Simulation summary

Within r²SCAN, NbWRuNi5 in Pmm2 (-2% biaxial strain in the (001) plane) is found to have a density of states within about 0.2 eV of the Fermi energy of 1.173 states/eV per atom, a total energy per atom referenced to zero strain of 9.639 meV/atom and a mean in-plane stress (negative in compression) of -6.385 GPa.